When Pb₈Zr₇TcO₂₃F (space group P1, #1) is calculated with r2SCAN (remark: the magnetic order is undecided), the magnetic moment is 0.05 μB/atom. When NaSrPaZrO₆ (space group P2₁, #4) is calculated with r2SCAN, the volume is 14.3 Å³/atom. When Rb₂NaFeF₆ (space group Fm3̄m, #225) is calculated with r2SCAN+U, the mean surface energy of the equilibrium shape is 0.51 J/m², the flatness of the equilibrium shape is 1, the elongation of the equilibrium shape is 1, the sphericity of the equilibrium shape is 0.98 and the formation energy of a 5 nm particle is -2.916 eV per atom. When Lu₇GeNb₇WO₃₂ (space group P1, #1) is calculated with a fit to the RPA's screening (on r2SCAN's bands), the inverse range of the screening is 1.43 Å⁻¹. We ran r2SCAN on a Be₃ZnPo₄(100) slab (space group P4̄3m, #215) and found that its surface energy is 0.45 J/m2. When Mo₃AsTe₃ (space group P6₃/m, #176) is calculated with r2SCAN+rVV10, the bulk modulus is 74 GPa. We ran r2SCAN on PaTa₂ (space group I4/mmm, #139) and found that its volume is 20.1 Å³/atom. We ran HSE06 on K12Hg2BiTe5 (space group R3m) and found that its calculated least direct gap is 1.63 eV.